Calculated properties

DFT-PBE run on GaAlN2 in P3m1, (11-20) surface, 9.4 Å film (remark: doubtful: it includes the strain energy of another functional's geometry) finished: specific surface energy = 2.00 J/m^2
DFT-r2SCAN run on Co6MoSi6 in P6/mmm, (10-11) surface, 3.7 Å film (remark: doubtful: it includes the strain energy of another functional's geometry) finished: specific surface energy = 2.13 J/m^2